Computed values

With revPBE, we obtain for pyrite-type ruthenium dioxide (remark: doubtful: it includes the strain energy of another functional's geometry) an E − E_rutile of 91.70 meV/atom.

With LDA, we obtain for magnesium hydride (space group Imma, #74) (initial symmetry C2/m) an E − E_rutile of 150.2 meV/atom.

Calculations on fluorite titanium dioxide (space group Fm-3m, #225) with GGA-PBE yield an E − E_rutile of 257.8 meV/atom.

With SCAN, we obtain for germanium dioxide (space group I41/amd, #141) an E − E_rutile of 85.23 meV/atom.